According to PET-MAD-S 1.6 (machine-learned potential), the neutral Zn vacancy (V_{Zn}) (site 2 of 2) in Zn3Pt12Nb (P4/mmm, tetragonal) (32-atom cell, μi = μi(pure element)) has a formation enthalpy of 2.24 eV.
According to LDA, Cu5Ni2Co3 (P3m1, trigonal) has a near-Fermi-level density of states (DOS, window half-width ≈ 0.4 eV) of 0.762 states/eV per atom, an electron spin polarization in an energy window around EF of -51.77 % and a largest atomic spin magnetic moment of 1.737 μB.
According to r2SCAN, substitutional Ge on the Zn site (Ge_{Zn}) in zinc silicate-II (substitution level 1/8) has a lattice parameter along the a axis of 7.122 Å, a length of lattice vector c of 6.408 Å, a mean dopant-site bond length (CN = 4) of 2.152 Å and a volumetric strain based on volume per atom of 2.602 %.
According to r2SCAN, a neutral Rb interstitial in RbAlS2 (Ama2) (48-atom cell) has a largest host-atom relaxation distance of 1.711 Å.
According to optB88-vdW, the (110) surface of SnCoGe (F-43m) (6.2 Å film) (remark: doubtful: the k-mesh, or the interpolation on it, may be too coarse) has a near-Fermi-level density of states (DOS, window half-width ≈ 0.2 eV) of 0.775 states/eV per atom.
According to PBEsol, a slab cut parallel to the (10-10) plane of Al6PdLa2 (about 10 Å thick, orientation given in the ordered crystal's axes, with zinc in place of the outermost aluminum) has a work function φ of 3.00 eV.
At the PET-OMAD-S (machine-learned potential) level, magnesium metavanadate (C2/m, monoclinic) shows an incompressibility of 41 GPa.
According to PBEsol, Ni8PtPdCo2 (C2/m, monoclinic) has a near-Fermi-level density of states (DOS, window half-width ≈ 0.4 eV) of 1.374 states/eV per atom, an electron spin polarization in an energy window around EF of -66.32 %, an arithmetic mean of the Voigt and Reuss shear moduli of 110.0 GPa, a Young's modulus (Voigt–Reuss–Hill average) of 284.9 GPa, a highest Γ-point phonon frequency of the simulation cell of 294.0 cm-1 and a largest atomic spin magnetic moment of 1.807 μB.
At the r2SCAN+SOC level, the (100) face of CuIrBa (C2/m, monoclinic) (film thickness 10.6 Å) shows a near-Fermi-level density of states (DOS, window half-width ≈ 0.2 eV) of 0.522 states/eV per atom.
According to vdW-DF-C09, the (10-11) surface of Ag5Al2 (R-3m) (12.5 Å film) has a near-Fermi-level density of states (DOS, window half-width ≈ 0.2 eV) of 0.311 states/eV per atom.
At the MGGAC level, a sheet of PbI2 (P3m1) (4 layers) shows an IP of 6.67 eV.
According to AM05, substitutional Se on the Te site (Se_{Te}) (site 2 of 2) in ZnCd5S4Te2 (P3m1, trigonal) (substitution level 1/8) (remark: doubtful: it includes the strain energy of another functional's geometry) has a ΔE_sub of -0.69 eV.
At the r2SCAN+rVV10 level, VNbCSn (P-3m1, trigonal) shows a near-Fermi-level density of states (DOS, window half-width ≈ 0.4 eV) of 0.586 states/eV per atom.
At the mBJ level, CdZnCu4Si2S4Se4 (P1, triclinic) shows a mh* (harmonic average over directions) of 0.740 m_e.
At the SG4 level, PtMg2SrGe (I4mm, tetragonal) shows a formation energy per atom of -0.59 eV per atom.
At the LDA level, substitutional Cs on the Rb site (Cs_{Rb}) in KRb4F5 (I4/m, tetragonal) (substitution level 1/12) (remark: doubtful: it includes the strain energy of another functional's geometry) shows a ΔE_sub of 0.10 eV.
At the r2SCAN+SOC level, substitutional In on the Hg site (In_{Hg}) in HgCd3Te4 (Amm2, orthorhombic) (substitution level 1/4) (remark: doubtful: it includes the strain energy of another functional's geometry) shows a ΔE_sub of 0.04 eV.
At the WC level, Cu4Zn2SnPbS8 (Pm) shows a near-Fermi-level density of states (DOS, window half-width ≈ 0.4 eV) of 0.295 states/eV per atom and an excess enthalpy over a mechanical mixture of Pmn21 Cu2ZnSnS4 and Pmn21 Cu2ZnPbS4 of 2.418 meV per atom.
At the r2SCAN level, substitutional Ni on the Cr site (Ni_{Cr}) in Cr2EuAs2 (Immm, orthorhombic) (substitution level 1/16) shows a near-Fermi-level density of states (DOS, window half-width ≈ 0.4 eV) of 1.084 states/eV per atom, an electron spin polarization in an energy window around EF of -0.41 %, a total magnetic moment per cell of 3.194 μB and a largest atomic spin magnetic moment of 6.862 μB.
According to r2SCAN, the (100) face of In6Ni4La (I-42m, tetragonal) (film thickness 10.0 Å) has a mean nearest-neighbour distance of 2.592 Å, a film thickness measured between the outermost atomic centers of 9.058 Å and a smallest interatomic separation of 2.401 Å.
According to r2SCAN, a 2D sheet of CuSn3O4 has a lattice parameter along the a axis of 3.902 Å, a cell parameter along the b axis of 7.293 Å and a thickness between the outermost atoms of 2.411 Å.
According to GFN1-xTB (tight binding), In7P6As (Cm, monoclinic) has an incompressibility of 66 GPa.
According to r2SCAN, the neutral Si vacancy (V_{Si}) (site 4 of 5) in SnSi11 (C222, orthorhombic) (24-atom supercell) has a calculated energy separation between the highest filled and lowest empty states of 0.000 eV.
At the evGW0@PBEsol level, CoSr3C3P2N (Pm, monoclinic) shows a calculated E_gap of 1.25 eV.